## SrCaTi2O6 (I-42m), neutral Ca vacancy defect, vs. pure elements, 40 atoms/cell
SevenNet-0 (machine-learned potential) results
E_f: 7.64 eV

## ordered PbS0.75Te0.25 (Pm), substitutional Bi impurity at the Pb site (site 1 of 4), site fraction 1/16
HSE06 hybrid DFT results
remark: doubtful: it includes the strain energy of another functional's geometry
energy of substitution: 1.20 eV

## W9Sn2Pt16 (C2), two widely spaced dopants
PET-OMAD-S (machine-learned potential) results
energy change ΔE on forming the pair from isolated defects: 0.120 eV

## Ni2In3 (P-3m1), substitutional Ru impurity at the Ni site, site fraction 1/12
MACE-MPA-0 (machine-learned potential) results
energy of substitution: 0.37 eV

## (100)-oriented Hf4Ru3Ir surface (I4/mmm), slab thickness = 9.1 Å
HISS results
density of states within about 0.2 eV of the Fermi energy: 0.409 states/eV per atom

## Co2AgCu3 (P3m1)
r2SCAN+rVV10 results
density of states within about 0.4 eV of the Fermi energy: 0.457 states/eV per atom
spin polarization near the Fermi level: -37.34 %
largest single-site spin moment (m_max): 1.931 μ_B

## Ti2Si3 (Fmmm), neutral H at an interstitial site, 30-atom supercell, Si-rich conditions
r2SCAN meta-GGA results
E_f: 0.58 eV

## IrCoNi2Al4 (R-3m), neutral Ni antisite on the Ir site, supercell of 32 atoms
r2SCAN meta-GGA results
density of states within about 0.4 eV of the Fermi energy: 0.356 states/eV per atom
spin polarization near the Fermi level: -14.32 %
net spin magnetization integrated over the cell: 6.959 μ_B
largest single-site spin moment (m_max): 1.287 μ_B

## CaLaAsSe (R3m)
SevenNet-l3i5 (machine-learned potential) results
remark: without LO-TO splitting
highest optical phonon frequency at Γ: 188 cm⁻¹

## CoNiSi4 (Pmmn), neutral C interstitial, 24-atom cell, from the pure elements
DFT (PBEsol) results
E_f: 4.01 eV

## ordered Ag3Ga0.5Al0.5 (P4/mmm), substitutional Mg impurity at the Ag site (next to 8 Ag and 4 Ga), site fraction 1/24
HSE06 hybrid DFT results
density of states within about 0.4 eV of the Fermi energy: 0.270 states/eV per atom

## alpha-Ta5Si3 (I4/mcm)
rev-vdW-DF2 results
density of states within about 0.4 eV of the Fermi energy: 0.378 states/eV per atom

## open-framework Si (Si24)
DFT (PBEsol) results
calculated maximum bandgap in the neighbourhood of the Fermi energy: 0.397 eV
calculated gap between the highest occupied and lowest unoccupied levels: 0.397 eV
lab value: band gap 1.3 eV (open-framework Si24, quasidirect)

## NbSe2IBr (P-1), two-dimensional crystal, layer count 2
rVV10 results
electron effective mass m*: 1.83 m₀

## Sc6Ga2N (Fm-3m), (111) surface, 15.0 Å film
r2SCAN+rVV10 results
γ_surf: 1.52 J/m²

## (101)-oriented Ca5Zn4Ga surface (P4/mmm), slab thickness = 10.6 Å
DFT-LDA results
remark: doubtful: it includes the strain energy of another functional's geometry
γ_surf: 0.98 J/m²

## (010)-oriented Ti3MoCo2Si3 surface (Amm2), slab thickness = 5.4 Å
optPBE-vdW results
density of states within about 0.2 eV of the Fermi energy: 0.924 states/eV per atom
spin polarization near the Fermi level: -21.51 %
largest single-site spin moment (m_max): 0.626 μ_B

## CrTi2Te4 (C2/m)
DFT (PBEsol) results
shortest interatomic distance: 2.678 Å

## YGaN2 (P3121)
vdW-DF results
remark: doubtful: it includes the strain energy of another functional's geometry
E_f: -1.11 eV per atom

## Zr10Ga3Bi3 (P-62m), neutral Ga-on-Zr antisite (next to 3 Bi, 2 Ga and 10 Zr), 32-atom cell
TM results
density of states within about 0.4 eV of the Fermi energy: 0.691 states/eV per atom

## BaPd2P4 (I4/mmm), substitutional S impurity at the P site, site fraction 1/16
r2SCAN meta-GGA results
unit cell dimension a: 6.837 Å
unit cell dimension c: 6.016 Å
avg. dopant–NN distance (4 neighbors): 2.438 Å
relative change in volume per atom: 0.660 %

## WPd4, (001) film, about 8 Å thick, with Ni for the outermost Pd
DFT-LDA results
electron work function: 4.99 eV

## Li2Ba2ZrS5 (C2/m)
optB88-vdW results
hole effective mass m_h* harmonically averaged over directions: 0.670 m₀

## Pt3S2Te4, two-dimensional crystal
DFT (PBEsol) results
E_f: -0.31 eV per atom